Calculated properties

bare non-crystalline InGaZnO4, Si atom (bonded to 3 Cl and Si) of intact adsorbed Si2Cl6, coverage 0.86 per nm² by HSE06 ΔSCF on r2SCAN+rVV10 geometries (remark: its lab check passed, but had no case like this; one small patch, and a learned potential made the glass; at best metastable, as a reacted form is lower) -> Si 2p3/2 BE (vs. E_vac of the adsorbate-free surface, one-point calibration to experiment) 108.47 eV
fluorine at the coincidence-lattice interface of copper (111) with the tantalum-terminated (0001) face of WC-type TaN, substituting on the most compressed Cu site, one solute atom per 0.66 nm², matched at 4:3 surface cells, rotated by 30°, TaN strained by -0.6% and -0.6% by r2SCAN (remark: not checked against measurements; an idealized interface, with no sites tried inside the TaN; the two sides sheared, so it depends on the coverage) -> solute binding energy relative to a substitutional site in bulk Cu, negative if bound 0.09 eV